{"formula": "Nb9VO25", "sg": "I-4", "xc": "r²SCAN", "energy above the convex hull [meV/atom]": 0.0, "cohesive energy of the solid [eV/atom]": 6.68, "density [g/cm3]": 4.49}
{"formula": "ZnCr2Se2S2", "sg": "F-43m", "xc": "r²SCAN", "total magnetic moment per atom [Bohr magnetons per atom]": 0.00}
{"formula": "SrDy2O4", "sg": "Pnma", "xc": "r²SCAN", "Sr a-axis RMS displacement at 298 K [Å]": 0.081, "square root of the b-axis mean-square displacement of Sr at 298 K [Å]": 0.078, "rms displacement of Sr along c at 298 K [Å]": 0.081, "Dy a-axis RMS displacement at 298 K [Å]": 0.068, "square root of the b-axis mean-square displacement of Dy at 298 K [Å]": 0.059, "rms displacement of Dy along c at 298 K [Å]": 0.065}
{"formula": "YWN3", "sg": "R3c", "case": "at 300 K", "xc": "r²SCAN", "phonon frequency below which 50% of the heat is carried for a grain size of 100 nm [cm^-1]": 87, "phonon frequency below which 90% of the heat is carried for a grain size of 100 nm [cm^-1]": 310}
{"formula": "AlAs3O9", "sg": "Cc", "xc": "r²SCAN", "largest longitudinal component of the piezoelectric stress tensor in any direction [C/m2]": 0.18, "effective d_33 along the optimum direction [pC/N]": 1.9, "largest shear piezoelectric strain coefficient [pC/N]": 3.4, "absolute value of the hydrostatic piezoelectric charge coefficient [pC/N]": 0.3, "largest longitudinal open-circuit electric field per unit uniaxial stress [mV m/N]": 30.2, "maximum piezoelectric coupling k² for the thickness mode [%]": 0.4}
{"formula": "Sr3In(BO3)3", "sg": "R-3", "xc": "r²SCAN", "average Sr vibrational frequency ω_av [cm^-1]": 136, "average In vibrational frequency ω_av [cm^-1]": 175, "average B vibrational frequency ω_av [cm^-1]": 900, "average O vibrational frequency ω_av [cm^-1]": 467}
{"formula": "BaBi2O5", "sg": "Cmcm", "case": "p-type transport", "xc": "HSE06 with spin–orbit coupling", "Seebeck coefficient (1e+18 cm⁻³ doping, 300 K) [uV/K]": -5, "Seebeck coefficient (1e+19 cm⁻³ doping, 300 K) [uV/K]": 29, "Seebeck coefficient (1e+20 cm⁻³ doping, 300 K) [uV/K]": 101, "Seebeck coefficient (1e+21 cm⁻³ doping, 300 K) [uV/K]": 42}
{"formula": "Cd2Sn2SbP3", "sg": "C2", "xc": "r2SCAN+rVV10", "Cd a-axis RMS displacement at 298 K [Å]": 0.131, "square root of the b-axis mean-square displacement of Cd at 298 K [Å]": 0.130, "rms displacement of Cd along c at 298 K [Å]": 0.129, "Sn a-axis RMS displacement at 298 K [Å]": 0.101, "square root of the b-axis mean-square displacement of Sn at 298 K [Å]": 0.106, "rms displacement of Sn along c at 298 K [Å]": 0.106}
{"formula": "monoclinic FeGe", "xc": "r²SCAN", "Fe a-axis RMS displacement at 298 K [Å]": 0.079, "square root of the b-axis mean-square displacement of Fe at 298 K [Å]": 0.075, "rms displacement of Fe along c at 298 K [Å]": 0.070, "Ge a-axis RMS displacement at 298 K [Å]": 0.083, "square root of the b-axis mean-square displacement of Ge at 298 K [Å]": 0.086, "rms displacement of Ge along c at 298 K [Å]": 0.081}
{"formula": "ordered In0.75Al0.25Sb", "sg": "I-42m", "xc": "r2SCAN+rVV10", "avg. on-site spring constant k of In [N/m]": 113, "avg. on-site spring constant k of Al [N/m]": 125, "avg. on-site spring constant k of Sb [N/m]": 135}
{"formula": "ε-Ag2V4O11", "xc": "r²SCAN", "phonon free energy at 50 K [meV/atom]": 68, "phonon free energy at 100 K [meV/atom]": 66, "phonon free energy at 200 K [meV/atom]": 55, "phonon free energy at 298 K [meV/atom]": 37, "phonon free energy at 600 K [meV/atom]": -56, "phonon free energy at 1000 K [meV/atom]": -233}
{"formula": "Mo5B3", "sg": "I4/mcm", "xc": "r²SCAN", "percent a-axis strain at 1% volumetric strain": 0.33, "Δc/c (%) per 1% ΔV/V": 0.34}